Simulation summary

the Wannier-Mott model (on r2SCAN's masses and permittivity) gives chalcopyrite LiGaTe2 [I-42d] (remark: by the Wannier-Mott model) a theoretical Eb of the optical-gap exciton of 0.05 eV.
r2SCAN+rVV10 gives a (111)-oriented surface of Cs₂InGaF₆ (cesium indium gallium fluoride) [No. 225] an IP of 4.92 eV.
r2SCAN predicts that CuGaSi₂As₄ [No. 121] has a theoretical density of 4.82 g cm⁻³, a decomposition energy (negative if stable) of 30 meV atom⁻¹ and an atomisation energy per atom of 3.62 eV/atom.
r2SCAN gives Zr₂O (zirconium oxide) [No. 164] (spin-restricted) a theoretical density of 6.83 g cm⁻³, an atomisation energy per atom of 6.65 eV/atom and a D(EF) of 0.279 per eV per atom.
HSE06 gives grossular (Ca₃Al₂Si₃O₁₂) a theoretical E_gap of 7.08 eV.
r2SCANh gives Bi₃Ge₅BTeO₁₈ [No. 1] a heat of formation of -1.64 eV/atom.
r2SCAN+U (on a learned potential's structures, which DFT didn't relax again where its forces were small, with any size correction from that potential's own relaxations) predicts that Mg₃NiO₄ (magnesium nickel oxide) [No. 8] (ion: O, by: vacancy, directions: 1) (remark: here with no correction for the supercell's size) has a diffusion barrier of oxygen vacancies along the easiest route of 1.02 eV.
derived from HSE06, and from the study of self-trapping (r2SCAN, with the carrier's self-interaction removed), with any spin-orbit correction gives Mg₃Zn₁₆AlO(OH)₂₀F₁₉ [No. 1] a theoretical band gap (including any spin-orbit correction) minus the self-trapped hole level depth of 2.52 eV.